YNi2Si3 in I4/mmm, No. 139; DFT-r2SCAN; dip position in the reflection spectrum 510 nm; reflectivity at the bottom of the spectral dip 38 %